| Crystal | Space group | Case | Functional | Remark | Bulk modulus B [GPa] | observed |
|---|---|---|---|---|---|---|
| TiMoN₂ | P-6m2 | - | MACE-MPA-0 (machine-learned potential) | - | 266 | - |
| YSc₂GaN₄ | R-3m | in the YSc₂InN₄ lattice | PBEsol | - | 147 | - |
| simple cubic Bi | Pm-3m | - | PBEsol+D3(BJ) | - | 60 | Bi (I, R-3m): bulk modulus = 31.5 GPa |
| MnFe2Ni9 | Cmmm | - | MACE-MPA-0 (machine-learned potential) | - | 204 | - |
| PbSi3C3Sn | P3m1 | - | SevenNet-l3i5 (machine-learned potential) | doubtful: it relaxed to a cell whose proportions differ from the given one's by over 8% | 100 | - |
| Pd3Ir | Pm-3m | - | PBE | - | 212 | - |
| wurtzite CdTe | P63mc | - | PBE | - | 37 | CdTe (4-coordinated): bulk modulus = 42 GPa |
| ordered Hf₀.₅Zr₀.₅In₃ | I4mm | - | PET-OMat-S (machine-learned potential) | - | 75 | - |